With HSE06 on r2SCAN geometries, we obtain for an O atom (neighbours Ga at 1.98 Å (which has 5 O), In at 2.07 Å (4 O), In at 2.08 Å (5 O); 3.18 Å from the defect) at an O vacancy (charge +2; the missing O was bonded to 2 In, 1 Ga and 1 Zn; nearest metals In at 2.3 Å, Zn at 2.5 Å, In at 3.0 Å, Ga at 3.3 Å and Ga at 3.4 Å) in a-InGaZnO4 obtained at a quenching rate of 270 K ps⁻¹ (remark: such values missed their lab check; a learned potential made the glass; includes a lasting rearrangement of the glass) a ¹⁷O quadrupole coupling constant (C_Q) of 5.71 MHz and an EFG asymmetry parameter η of 0.39.